Calculated properties

* NiAs-type IrSn: PBE DOS within ~0.2 eV of EF 0.396 states/eV per atom, average Fermi velocity 7.494 10⁵ m/s